Simulation summary

PBE gives a nanosheet of germanium selenide (GeSe) an electron affinity (EA) of 3.41 eV.

r2SCAN gives MgCu2-type lanthanum dialuminide a density of states within about 0.2 eV of the Fermi energy of 0.570 states/eV per atom.

WC predicts that Y₂HfGeO₇ (Cm, #8) has a calculated minimum direct band gap of 4.409 eV.

PET-OMAD-S (machine-learned potential) gives AuBS₂ (I4̄2d, #122) a formation enthalpy of -0.14 eV atom⁻¹.

optB88-vdW gives TaTiRu₂Rh₂Co₂ (Pmmm, #47) ((001) plane strained biaxially by +2.4%) a density of states within about 0.2 eV of the Fermi energy of 1.023 states/eV per atom.

LDA gives AlN (F-43m) (remark: doubtful: it includes the strain energy of another functional's geometry) an energy per atom referenced to the P63/mmc structure of -68.01 meV per atom.

PBE predicts that AlIn₂Ga₃N₆ (Cm, #8) has a conduction-band effective mass of 0.12 m0.

PBE gives Pb₂HfTiO₆ (P4mm, #99) (remark: doubtful) a conduction-band effective mass of 0.50 m0.